First-principles data

Compound & Functional & Shortest C–Cu bond length between adsorbate and surface [angstrom] & Shortest O–Cu bond length between adsorbate and surface [angstrom] & Longest carbon-silicon bond length in the adsorbate [angstrom] & Si-O bond length of the adsorbed species [angstrom] & Longest oxygen-carbon bond length in the adsorbate [angstrom] & Maximum C–C bond distance in the adsorbate [angstrom] \\
\hline
Si(CH3)3(OC(CF3)(CHC(CF3)(O))) adsorbed on Cu(111) & rev-vdW-DF2 & 2.08 & 2.10 & 1.87 & 1.73 & 1.42 & 1.53 \\